Simulation summary

According to r2SCAN meta-GGA, silver replacing titanium (AgTi) in C15 TiCo2 in Fd-3m (1 in 16) (remark: doubtful: it includes the strain energy of another functional's geometry) has a substitution energy E_sub of 1.66 eV. At the HSE03 level, titanium replacing zirconium (TiZr) (next to 6 Al, 7 Au and 1 Ni) in intermetallic Zr2NiAu3Al2 in P3m1 (12.5% Ti) shows a N(E) within ~0.4 eV of E_F of 0.399 states/eV per atom. At the DFT (PBEsol) level, the (10-10) face of La4AsTe3 in R-3m (6.4 Å film) shows a N(E) within ~0.2 eV of E_F of 0.861 states/eV per atom. According to HSE06 hybrid DFT, the (10-10) surface of Fe2PtNi in R-3m (6.8 Å film) has a calculated energy gap of 0.00 eV.